Computed values

compound & system & method & remark & isotropic hyperfine coupling constant of ¹⁷⁷Hf [MHz] & ¹⁷⁷Hf anisotropic hyperfine parameter b (A∥ = a + 2b) [MHz] \\
\hline
m-HfO₂ & Lu-for-Hf substitution (Lu_Hf), charge +1, spin 1, about C1 symmetry, nucleus: Hf with 7 O at 2.04 to 2.23 Å, 2.14 Å from the atom with the most spin & HSE & a lower, rearranged state exists; the isotropic part lacks core polarization & -9.61 & -0.40 \\